DFT results

Formula, Symmetry, Method, Result, experiment
monoclinic ordered As2Te0.5Se2.5, Cm, r²SCAN+rVV10, density ρ 5.41 g/cm³; decomposition energy ΔEd (compound minus competing phases) 9 meV per atom; cohesive energy (E_coh) 2.92 eV per atom, -
BaIr2B2, I4/mmm, DFT (r2SCAN), density ρ 10.16 g/cm³; decomposition energy ΔEd (compound minus competing phases) -32 meV per atom; cohesive energy (E_coh) 6.34 eV per atom; DOS at EF 0.23 per eV per atom, -
monoclinic RbHf4Cl5, P2/c, r²SCAN+rVV10, density ρ 6.74 g/cm³; decomposition energy ΔEd (compound minus competing phases) 42 meV per atom; cohesive energy (E_coh) 5.05 eV per atom; DOS at EF 0.04 per eV per atom, -
hexagonal NaNbO2, P63/mmc, DFT (r2SCAN), density ρ 5.64 g/cm³; decomposition energy ΔEd (compound minus competing phases) -88 meV per atom; cohesive energy (E_coh) 5.76 eV per atom, -
spinel ZnGa2O4, Fd-3m, DFT (r2SCAN), density ρ 6.18 g/cm³; decomposition energy ΔEd (compound minus competing phases) -54 meV per atom; cohesive energy (E_coh) 4.66 eV per atom, "density = 6.08 g/cm³ (spinel, X-ray density)"
monoclinic RbTaSb2, C2/c, DFT (r2SCAN), density ρ 5.84 g/cm³; decomposition energy ΔEd (compound minus competing phases) 336 meV per atom; cohesive energy (E_coh) 3.50 eV per atom; DOS at EF 0.43 per eV per atom, -
tetragonal GaTiTe, P4/nmm, DFT (r2SCAN), density ρ 6.92 g/cm³; decomposition energy ΔEd (compound minus competing phases) 116 meV per atom; cohesive energy (E_coh) 3.81 eV per atom; DOS at EF 0.50 per eV per atom, -
orthorhombic Ti2AgGa2Al3, Pmmm, DFT (r2SCAN), density ρ 5.63 g/cm³; cohesive energy (E_coh) 3.94 eV per atom; DOS at EF 0.348 per eV per atom, -